At the MACE-MPA-0 (machine-learned potential) level, GaNbC2 (space group #160) shows an energy of formation of 0.37 eV/atom. According to rVV10, ordered W0.5Mo0.5O3 (space group #6) has a shortest distance from O to its first shell of neighbours of 1.686 Å and a longest distance from O to its first shell of neighbours of 1.970 Å. According to vdW-DF, Ti2N2O (space group #36) (-3% uniaxial strain along [100]) has a volume of 16.9 Å³/atom. At the DFT-r2SCAN level, Hf2SnO6 (space group #164) (remark: doubtful: it includes the strain energy of another functional's geometry) shows an energy of formation of -3.10 eV/atom.